DFT results

Ti2RuO6 (space group P2_1/c) was studied in LAK, where its maximum on-site magnetic moment equals 1.08 μB, its saturation magnetisation μ_0M_s equals 0.00 T and its min(E_non-FM) − E_FM equals -140 meV per magnetic atom. Within r2SCAN, YNbF6 (space group P3) is found to have a total magnetic moment per atom of 0.0 μB/atom.